Simulation summary

## ordered Ga0.6Al0.4As0.2P0.6Sb0.2 (C2)
GFN1-xTB (tight binding) results
enthalpy of mixing ΔH_mix from the Imm2 end members Ga3Al2P4Sb and Ga3Al2As4Sb: -4.894 meV/atom